[r2SCAN-D4//ωB97X-D3(BJ)] e + W(CO)₄(N₂) → N₂ + W(CO)₄+ + 2e (dissociative ionization, gas phase) (remark: not checked against measurements): thermochemical threshold energy at 0 K = 9.54 eV
[B2GP-PLYP-D3(BJ)//ωB97X-D3(BJ)] gas-phase dissociative ionization e⁻ + Rh(C5Me5) → Rh + C5Me5⁺ + 2 e⁻ (remark: not checked against measurements; a ground state's spin is unsure; an atom's spin-orbit lowering may be too small): thermochemical threshold energy at 0 K = 9.82 eV
[ωB97M-V//ωB97X-D3(BJ)] the gas-phase ion-pair formation e⁻ + C2F5Br → CF3CFBr⁺ + F⁻ + e⁻, parent molecule: bromopentafluoroethane (remark: not checked against measurements): thermochemical threshold energy at 0 K = 10.39 eV
[CCSD(T)//ωB97X-D3(BJ)] e + Mn(OH)₂ → OH + Mn(OH)+ + 2e (dissociative ionization, gas phase) (remark: not checked against measurements): thermochemical threshold energy at 0 K = 11.96 eV
[ωB97M-V//ωB97X-D3(BJ)] gas-phase dissociative electron attachment e⁻ + Zr(CH2Ph)Cl3 → ZrCl3⁻ + CH2Ph (remark: not checked against measurements; a ground state's spin is unsure): thermochemical threshold energy at 0 K = 1.29 eV
[B2GP-PLYP-D3(BJ)//ωB97X-D3(BJ)] gas-phase EI fragmentation pathway BH₂I + e⁻ → BHI + H⁺ + 2e⁻ (remark: not checked against measurements): thermochemical threshold energy at 0 K = 17.91 eV
[r2SCAN-D4//ωB97X-D3(BJ)] the gas-phase dissociative ionization e⁻ + RuO(OH) → Ru(OH) + O⁺ + 2 e⁻ (remark: not checked against measurements; a ground state's spin is unsure): thermochemical threshold energy at 0 K = 19.12 eV
[ωB97M-V//ωB97X-D3(BJ)] the gas-phase dissociative ionization e⁻ + HfF4(OMe2) → HfF3(OMe2)⁺ + F + 2 e⁻ (remark: not checked against measurements): thermochemical threshold energy at 0 K = 12.61 eV